Simulation summary

Within spin-polarised G₀W₀@r2SCAN (with r2SCAN+U's spin-orbit coupling added), NiSb2O6 in P42/mnm (start: r²SCAN) is found to have a conduction band edge spin splitting (r2SCAN+G0W0 with SOC) of 0.00 eV.
Within spin-polarised G₀W₀@r2SCAN (with PBEsol+U's spin-orbit coupling added), Ca2FeSbO6 in P21/c is found to have a conduction band edge spin splitting (r2SCAN+G0W0 with SOC) of 0.00 eV, a r2SCAN+G0W0 band gap with SOC of 3.47 eV and an onset of unoccupied d states measured from the conduction band bottom (G0W0+SOC, r2SCAN starting point) of 0.00 eV.